CsTlCl$_2$ (P$\bar{3}$m1) was studied in PBE, where its K$_0$ equals 15 GPa.